Calculated properties

formula  symmetry  case  method  remark  result
LaNi2Al5(010) surface  Immm, No. 71  7.0 Å thick  r²SCAN  -  DOS within ~0.2 eV of EF 0.496 states/eV per atom
Li10N3Br  P-6m2, No. 187  neutral point defect V_{Li} (12-fold site), 28-atom host supercell, chemical potentials taken from the elemental phases  r²SCAN  -  ΔEf 2.7 eV
ordered Zr1.5Ti0.5NbSb  I4mm, No. 107  -  r²SCAN  -  DOS within ~0.4 eV of EF 0.675 states/eV per atom; Voigt–Reuss–Hill shear modulus 62.36 GPa; polycrystalline Young's modulus (Hill) 160.6 GPa; energy of mixing ΔE_mix (reference states: Ti2NbSb and Zr2NbSb, both in space group P4/mmm) 23.93 meV atom⁻¹; ν (Hill average) 0.287; longitudinal sound velocity vl (polycrystalline) 5.234 km s⁻¹
ordered Ba0.5Sr0.5Ge  Pmc2_1, No. 26  point defect La_{Ba}, 1/8 substitution  r²SCAN  -  unit cell dimension a 4.223 Å; length of lattice vector b 6.287 Å; lattice constant c 9.133 Å; average distance from the dopant site to its 15 nearest neighbors 3.726 Å; relative variation of the volume per atom -1.487 %
Ni6Fe4CoPt  P1  -  r²SCAN  -  atomic volume 11 Å³/atom
Pd3V2S8  -  point defect P_{S} (3-fold site) in a sheet, 12.5% P doping  r²SCAN  doubtful: the cells may differ in a second way, such as a distortion that only some of them made, so their differences needn't come from the stated change  calculated widest DOS gap near the Fermi level EF 1.339 eV; calculated energy gap between occupied and unoccupied states 0.000 eV
KInIBr2  P1, No. 1  -  PBEsol  -  hole effective mass (harmonic mean over directions) 0.603 m0; energy of mixing ΔE_mix (reference states: KInI3 and KInBr3, both in space group R3) 3.317 meV atom⁻¹
Cs2CaCl2I2  I4/mmm, No. 139  point defect Te_{Cl}, 1/10 substitution  HSE06  -  unit cell dimension a 5.574 Å; lattice constant c 19.42 Å; average distance from the dopant site to its 2 nearest neighbors 3.063 Å; relative variation of the volume per atom 2.674 %
CaTi2O4  Cmcm, No. 63  point defect Bi_{Ca}, 1/6 substitution  PBEsol  -  DOS within ~0.4 eV of EF 0.428 states/eV per atom
Pb2HgO2Cl2  C2/m  (110) surface, 3.7 Å film  LDA  -  EA 2.7 eV
Ba2LaTaO6  C2/m, No. 12  point defect Cl_{O} (4-fold site), 1/24 substitution  r2SCAN+rVV10  -  calculated widest DOS gap near the Fermi level EF 4.024 eV; calculated energy gap between occupied and unoccupied states 0.000 eV
CdSnS2  P4/mmm, No. 123  neutral point defect S_{Sn}, supercell size: 32 atoms  r²SCAN  -  DOS within ~0.4 eV of EF 0.204 states/eV per atom